Compound, Symmetry, System, Theory, Calculated minimum direct energy gap [eV]
AlYScN3 (11-20), P3m1, 4.7 Å thin film, LDA, 0.618